First-principles data

r2SCAN run on cubic Ba4Bi3MgO12 in Im-3m finished: formation energy = -2.1 eV/atom
HSE06 run on orthorhombic TlYHgS3 in Cmcm finished: calculated least direct gap = 2.60 eV, calculated band gap with spin-orbit coupling = 2.10 eV, calculated least direct gap with spin-orbit coupling = 2.51 eV